[HSE06] MoW3 (space group Immm), -2% biaxial strain in the (010) plane: density of states within about 0.2 eV of the Fermi level = 0.347 states/eV per atom, mean Fermi velocity = 8.807 10⁵ m/s, energy relative to the unstrained cell = 24.08 meV/atom, mean in-plane stress, positive in tension = -12.90 GPa
[r2SCAN] WC-type zirconium monotelluride, +0.75% uniaxial strain along [11-20]: lowest optical phonon at the zone centre (negative if imaginary) = 197.2 cm⁻¹
[PET-OMat-S (machine-learned potential)] Ni4ZnAs3 (space group P-6m2, no. 187): elastic constant C44 = 60.95 GPa, Poisson's ratio (Hill average) = 0.375, longitudinal speed of sound in a polycrystal = 4.766 km/s, transverse speed of sound in a polycrystal = 2.131 km/s, elastic Debye temperature = 295.2 K
[HISS] InN (space group F-43m): theoretical band gap = 1.2 eV [experiment: band gap = 0.61 eV (zincblende, direct)]
[PBEsol] carbon dioxide (space group Ibam, no. 72): lowest optical phonon at the zone centre (negative if imaginary) = -181.7 cm⁻¹, mean electronic relative permittivity = 3.301, long-wavelength refractive index (mean over directions) = 1.817 [experiment: CO2 (solid, Pa-3): refractive index = 1.41 (at 589 nm)]
[PET-OMat-S (machine-learned potential)] rocksalt scandium monosulfide (space group Fm-3m, no. 225), +1.2% uniaxial strain along [110] (remark: without LO-TO splitting): highest zone-center phonon frequency = 306 cm⁻¹
[GAM] Na2TlNbO4 (space group I-42m, no. 121), -1% biaxial strain in the (001) plane: lowest optical phonon at the zone centre (negative if imaginary) = 51.18 cm⁻¹, mean electronic relative permittivity = 3.537, long-wavelength refractive index (mean over directions) = 1.881, birefringence (extraordinary less ordinary index) = -0.091
[r2SCAN] OsRuSe4 (space group P21/c, no. 14): shear modulus (Hill average) = 110.3 GPa, Young's modulus (Hill average) = 269.4 GPa, highest zone-centre vibration of the computed cell = 272.1 cm⁻¹, energy of mixing from RuSe2 and OsSe2 in the Pa-3 structure = -1.256 meV/atom, Poisson's ratio (Hill average) = 0.221, longitudinal speed of sound in a polycrystal = 5.711 km/s
[N12] NbPt3 (space group Pm-3m), on the lattice of NbCo3: lowest optical phonon at the zone centre (negative if imaginary) = 201.0 cm⁻¹
[optPBE-vdW] ScZr4Cd (space group Cmmm, no. 65): volume = 23 Å³ per atom
[rVV10] HgBr2 (space group P3m1), on the lattice of CdBr2: lowest optical phonon at the zone centre (negative if imaginary) = 13.79 cm⁻¹
[r2SCAN] CuSnSb (space group F-43m, no. 216): volume = 23 Å³ per atom
[AM05] TaCo2B2 (space group I4/mmm, no. 139), -2.25% biaxial strain in the (110) plane, other dimensions held: density of states within about 0.2 eV of the Fermi level = 0.553 states/eV per atom, energy relative to the unstrained cell = 25.53 meV/atom, mean in-plane stress, positive in tension = -20.35 GPa
[PBEsol] YCu5Te (space group P4/mmm, no. 123): lowest optical phonon at the zone centre (negative if imaginary) = -40.01 cm⁻¹
[r2SCAN+SOC] HgBiSbF8 (space group Cm, no. 8): volume = 16 Å³ per atom
[TM] Ga4NP2Sb (space group P3m1, no. 156), -2% uniaxial strain along [1-100]: density of states within about 0.2 eV of the Fermi level = 0.126 states/eV per atom
[PBEsol] BaSrRhNiO6 (space group F-43m, no. 216) (remark: doubtful): lowest optical phonon at the zone centre (negative if imaginary) = -101.1 cm⁻¹
[PBEsol] ordered Sr0.5Ca0.5PdO3 (space group Amm2, no. 38) (remark: without LO-TO splitting): highest zone-center phonon frequency = 625 cm⁻¹
[HISS] GeBi2SeTe3 (space group R3m, no. 160), +1.2% biaxial strain in the (11-20) plane: theoretical band gap = 0.4 eV
[MACE-MPA-0 (machine-learned potential)] Mg2Cd2Hg2TeS5 (space group C2, no. 5), -1.5% uniaxial strain along [010]: lowest optical phonon at the zone centre (negative if imaginary) = 14.56 cm⁻¹
[PBEsol] corundum-type Mn2O3 (space group R-3c) (remark: doubtful): formation energy = -1.7 eV per atom [experiment: Mn2O3 (phase not stated): formation enthalpy = -971 kJ/mol (298 K)]
[TASK] PbLaNaSeTe2 (space group Cmcm, no. 63): mean electron effective mass = 0.49 electron masses
[AM05] LiZnBiF6 (space group P3, no. 143): mean electron effective mass = 0.74 electron masses
[r2SCAN] Sc3InO (space group Pmmm, no. 47): formation energy = -1.6 eV per atom
[vdW-DF3-opt1] Rh2PtAl3 (space group P4/mmm, no. 123): density of states within about 0.2 eV of the Fermi level = 0.440 states/eV per atom
[r2SCAN] Hg6SSeTe4 (space group P3m1, no. 156): volume = 33 Å³ per atom
[LDA] Pd7Ni (space group Fm-3m, no. 225): density of states within about 0.2 eV of the Fermi level = 1.911 states/eV per atom, spin polarisation near the Fermi level = -26.71 %, largest spin moment on one atom = 0.848 μB
[r2SCAN+D3(BJ)] ordered Hf0.5Ti0.5SeTe (space group P-3m1, no. 164), +1.5% uniaxial strain along [11-20]: mean transverse strain = -0.306 %
[rVV10] Zr3PtSe8 (space group P-3m1), at 3 GPa: volume = 23 Å³ per atom
[PBEsol] ScPt2In (space group I-4m2): density of states within about 0.2 eV of the Fermi level = 0.347 states/eV per atom, mean Fermi velocity = 6.205 10⁵ m/s, shear modulus (Hill average) = 49.29 GPa, Young's modulus (Hill average) = 134.4 GPa, elastic constant C11 = 220.8 GPa, elastic constant C12 = 162.8 GPa
[r2SCAN] Mg3HgTe4 (space group P-43m): shear modulus (Hill average) = 13.67 GPa, Young's modulus (Hill average) = 36.64 GPa, elastic constant C11 = 49.20 GPa, elastic constant C12 = 32.83 GPa, elastic constant C44 = 19.26 GPa
[LDA] HfNb2Te6 (space group P-31m, no. 162): formation energy = -0.6 eV per atom